Calculations on HfTiGe [P-62m] (ε_[11-20] = -1%, uniaxial) with PET-MAD-S 1.6 (machine-learned potential) yield a total energy per atom referenced to zero strain of 0.806 meV atom⁻¹ and a σ_uniaxial (tensile > 0) of -1.518 GPa.

With r²SCAN, we obtain for hexagonal Co3N ((10-10) in-plane biaxial strain of +0.8%) (remark: doubtful) a total energy per atom referenced to zero strain of 1.392 meV atom⁻¹ and an average in-plane normal stress (+ tensile, − compressive) of 2.869 GPa.

Calculations on SrAg2GeS2Se2 [P1] (-3% biaxial strain in the (010) plane) with r²SCAN yield a total energy per atom referenced to zero strain of 8.071 meV atom⁻¹ and an average in-plane normal stress (+ tensile, − compressive) of -1.711 GPa.

Calculations on Al4CO4 [Cmc21] ([001] axis strained by +1.5%, remaining dimensions unchanged) with MACE-MPA-0 (machine-learned potential) yield a total energy per atom referenced to zero strain of 1.826 meV atom⁻¹ and a σ_uniaxial (tensile > 0) of 3.097 GPa.

Calculations on YPd2Al [P63/mmc] (+2% biaxial strain in the (0001) plane) with BLYP (remark: doubtful) yield a total energy per atom referenced to zero strain of 6.993 meV atom⁻¹.

With rev-vdW-DF2, we obtain for Bi2Se [P-3m1] ([11-20]–[1-100] shear strain: +2.25%) (remark: doubtful: the k-mesh, or the interpolation on it, may be too coarse) a total energy per atom referenced to zero strain of 1.276 meV atom⁻¹ and a stress in shear of 0.501 GPa.

Calculations on TaW5Mo4 [P4/mmm] ((001) in-plane biaxial strain of -1.5%) with PBEsol yield a total energy per atom referenced to zero strain of 12.37 meV atom⁻¹ and an average in-plane normal stress (+ tensile, − compressive) of -8.641 GPa.

Calculations on rutile SnO2 [P42/mnm] (+1.6% uniaxial strain along [110]) with PET-MAD-S 1.6 (machine-learned potential) yield a total energy per atom referenced to zero strain of 3.260 meV atom⁻¹ and a σ_uniaxial (tensile > 0) of 5.327 GPa.

Calculations on cubic antiperovskite Ca3GeO ((001) in-plane biaxial strain of +3%) with PET-OMAD-S (machine-learned potential) yield a total energy per atom referenced to zero strain of 14.96 meV atom⁻¹ and an average in-plane normal stress (+ tensile, − compressive) of 3.684 GPa.

With GFN1-xTB (tight binding), we obtain for Ga4AlBAs6 [P3m1] ((11-20) in-plane biaxial strain of +2%) a total energy per atom referenced to zero strain of 6.551 meV atom⁻¹ and an average in-plane normal stress (+ tensile, − compressive) of 2.366 GPa.

Calculations on Ca4Sb2S [I-42d] ((001) in-plane biaxial strain of -0.5%) with SevenNet-0 (machine-learned potential) yield a total energy per atom referenced to zero strain of 0.353 meV atom⁻¹ and an average in-plane normal stress (+ tensile, − compressive) of -0.397 GPa.

With PET-OMAD-S (machine-learned potential), we obtain for Al2Ti2O7 [C2/c] ([001] axis strained by +2.25%, remaining dimensions unchanged) a total energy per atom referenced to zero strain of 3.537 meV atom⁻¹ and a σ_uniaxial (tensile > 0) of 4.229 GPa.

Calculations on L12 TiPt3 ([110] axis strained by -3%, remaining dimensions unchanged) with PBEsol yield a total energy per atom referenced to zero strain of 21.50 meV atom⁻¹ and a σ_uniaxial (tensile > 0) of -15.92 GPa.

With r²SCAN, we obtain for YSc4Ir5 [P4/mmm] (ε_biax = +2.4% in the (001) plane, all other strains zero) (remark: doubtful: the k-mesh, or the interpolation on it, may be too coarse) a total energy per atom referenced to zero strain of 22.51 meV atom⁻¹ and an average in-plane normal stress (+ tensile, − compressive) of 8.349 GPa.

With PET-MAD-S 1.6 (machine-learned potential), we obtain for famatinite Cu3SbS4 (ε_[110] = -1.6%, uniaxial) a total energy per atom referenced to zero strain of 1.254 meV atom⁻¹ and a σ_uniaxial (tensile > 0) of -1.283 GPa.

With r²SCAN, we obtain for KNaBeGeCl6 [R3] ((0001) in-plane biaxial strain of +2%) a total energy per atom referenced to zero strain of 1.212 meV atom⁻¹ and an average in-plane normal stress (+ tensile, − compressive) of 0.369 GPa.